Calculated properties

Calculations on trigonal VO(BO$_{3}$) (No. 143) with DFT (r2SCAN) yield a net spin moment of 0.00 μB per atom.

With DFT (r2SCAN), we obtain for SiC: 4H-SiC with 2 C added and 1 Si removed, structure cca0ca an energy relative to the starting structure of -4.04 eV.

With DFT (r2SCAN), we obtain for cubic K$_{2}$GeWO$_{6}$ (No. 225) a computed bandgap of 3.02 eV.

Calculations on the (010) surface of Cu2HfBr6 (C2/m) with rev-vdW-DF2 yield an E$_{surf}$ of 0.12 J/m^2.

Calculations on AlB2-type YB$_{2}$ with DFT (PBE) yield a heat of formation of -0.58 eV atom⁻¹.

With DFT (r2SCAN), we obtain for orthorhombic Ni$_{7}$Cd$_{2}$B$_{7}$ (No. 63) a mass per unit volume of 7.80 g/cm3, a formation energy with respect to competing phases of 32 meV/atom, a cohesive energy E$_{c}$ of 5.06 eV atom⁻¹ and a DOS at E$_{F}$ of 0.31 per eV per atom.

Calculations on La2Pt2H (Amm2) with r²SCAN+rVV10 yield a mass per unit volume of 10.87 g/cm3, a cohesive energy E$_{c}$ of 5.63 eV atom⁻¹ and a DOS at E$_{F}$ of 0.57 per eV per atom.

With DFT (r2SCAN), we obtain for C: diamond with 1 Si added and 2 C removed, structure 92341e an energy relative to the starting structure of -5.22 eV.

With r²SCAN+U, we obtain for a neutral O vacancy in CrVO5 (Cm) (O-rich) a defect formation enthalpy ΔH$_{f}$ of 1.22 eV.

Calculations on hexagonal CePdBi (No. 194) with r²SCAN+rVV10 yield a cell volume per atom of 25.5 Å3/atom.

With our DFT code (LDA), we obtain for a contact with 2 atomic layers of MgS sandwiched between La and InP(110) an n-type SBH of 1.22 eV.

Calculations on orthorhombic PtSi (No. 62) with DFT (r2SCAN) yield a net spin moment of 0.00 μB per atom.

With PET-MAD, on structures that it relaxed and DFT didn't, we obtain for the (001) facet of orthorhombic YIrGe$_{2}$ (No. 71) (remark: on (001), nearest to Ge and Y) a CH$_{4}$ dissociation final-state energy E$_{FS}$ (adjacent fragments, ML potential energies and geometries) of 0.16 eV.

Calculations on monoclinic Ag$_{2}$Au$_{3}$S$_{5}$ (No. 12) with DFT (r2SCAN) yield a mass per unit volume of 7.39 g/cm3, a formation energy with respect to competing phases of 6 meV/atom and a cohesive energy E$_{c}$ of 3.20 eV atom⁻¹.

With r²SCAN+D4, we obtain for tetragonal Zr$_{4}$Si$_{3}$Te$_{5}$ (No. 111) a mass per unit volume of 6.26 g/cm3 and a DOS at E$_{F}$ of 0.239 per eV per atom.

Calculations on 900 °C-grown Si_(1−x)Ge_x:Ga (x = 47%, Ga concentration 10^20.18 cm⁻³) with HSE (25% exact exchange in Si, 33% in Ge) yield an acceptor level measured from the valence-band edge of 0.0318 eV.

With DFT (r2SCAN), we obtain for tetragonal MgHg$_{2}$CdS$_{4}$ (No. 115) a computed bandgap of 0.65 eV.

With r²SCAN+rVV10, we obtain for monoclinic UTaO$_{5}$F (No. 11) a heat of formation of -3.16 eV atom⁻¹.

Calculations on Al$_{8}$Ga$_{28}$N$_{36}$ doped with strontium with HSE06 with charge correction, and PBE+U band edges corrected to HSE06 yield a defect level above the VBM of 1.185 eV and an optical emission energy E$_{em}$ of 2.02 eV.

Calculations on MgZn2-type KNa$_{2}$ with DFT (r2SCAN) yield a heat of formation of 0.00 eV atom⁻¹. Experimentally, KNa2 (P63/mmc) has a formation enthalpy of -3.13 kJ/mol (C14).

With DFT (r2SCAN), we obtain for tetragonal Y$_{2}$BiO$_{4}$I (No. 123) a heat of formation of -2.56 eV atom⁻¹.

With r²SCAN+rVV10, we obtain for orthorhombic MgH$_{2}$F$_{4}$ (No. 31) a cell volume per atom of 9.2 Å3/atom.

Calculations on InP with 1.2×10¹⁵ cm⁻³ Ca at +0.52% strain with VASP (r²SCAN) yield an impurity ionization energy of 29.6 meV, a root mean square (RMS) radius of 3.32 nm and a carrier freeze-out temperature of 61.0 K.

Calculations on a solid solution of 41 mol% GaAs in GaP, Be-doped at a level of 10^19.12 cm⁻³, after growth at 920 °C with anion share 0.55 with HSE (33% exact exchange) defect energies in mass action yield a base-10 logarithm of the hole concentration per cm³ of 19.12.

With DFT (r2SCAN), we obtain for the (10-14) facet of rhombohedral MgTiN$_{2}$ (No. 166) an IP of 4.31 eV.

Calculations on H/CCH-functionalized 3C-SiC(111) (Si face, H:CCH = 2:1, ε = −2%) with VASP (PBE) yield a grafting energy (ΔE$_{graft}$) of -0.0307 eV per site.

With DFT (r2SCAN), we obtain for HfTi4Te4 (I4/m) a heat of formation of -0.75 eV atom⁻¹.

With hybrid DFT (HSE06), we obtain for rhombohedral Ba$_{6}$TeO$_{6}$(O$_{2}$)$_{3}$ (No. 148) a computed bandgap of 3.94 eV.

Calculations on monoclinic CoAl$_{3}$O$_{6}$ (No. 3) with DFT (r2SCAN) yield a computed band gap volume deformation potential of -1.70 eV, a hydrostatic pressure coefficient of E$_{g}$ of 6.5 meV per GPa and a computed volume deformation potential of the minimum direct band gap of -1.47 eV.

With r²SCAN+rVV10, we obtain for the (10-12) facet of hexagonal BaCuAs (No. 194) an E$_{surf}$ of 0.80 J/m^2.

With DFT (PBEsol), we obtain for RhCu₃Cl₆ (R3, rhombohedral) a computed bandgap of 1.27 eV.

Calculations on the (100) surface of La3Tl5 (Cmcm) with DFT (PBE) yield an E$_{surf}$ of 0.73 J/m^2.